Calculated properties

crystal  symmetry  method  remark  one-third of the trace of the high-frequency dielectric tensor  directionally averaged long-wavelength refractive index
monoclinic C6H8Br2N2Ni  P2/c, no. 13  SOGGA  doubtful  3.429  1.852